First-principles data

[r2SCAN+rVV10] bare Si0.5Ge0.5(100) in the p(2×2) buckled-dimer reconstruction, reaction Si2H6 → SiH2(SiH3)* + H*, 1.22 nm² of surface per supercell (remark: one random arrangement of the alloy): length of the new Si-Ge bond in the product = 2.39 Å, length of the new H-Si bond in the product = 1.50 Å